DFT results

formula; case; theory; remark; minimum Ga–As bond length [Å]; longest Ga-As bond distance [Å]; r(Ga_surf–Cl_ads) [Å]
clean GaAs(110); "surface Ga atom (bonded to 3 As, and to Cl of the adsorbate; 0.3 Å below the adsorbate-free surface's top heavy atom) beside the adsorbed product of the step TiCl4 → TiCl3* + Cl*, coverage 0.74 per nm²"; r2SCAN+rVV10; the product may have lower forms; 2.42; 2.59; 2.19